α-cristobalite SiO2(101) with 4.9 single silanols per nm², then modified (OH replaced by Cl: 1.2 per nm²), recoil ejection of Si from the surface, Si sitting 2.77 Å below the top atom, 4-fold coordinated to substrate O, one run after a 30.48 eV kick straight out along the normal, lateral cell area 1.63 nm², 0 K by r²SCAN molecular dynamics -> restoring force on Si at 3.81 fs 11.23 eV/Å, restoring force on Si at 7.98 fs 4.10 eV/Å, restoring force on Si at 11.64 fs 6.81 eV/Å, restoring force on Si at 16.37 fs 8.03 eV/Å, restoring force on Si at 21.75 fs 6.75 eV/Å, restoring force on Si at 27.96 fs 6.32 eV/Å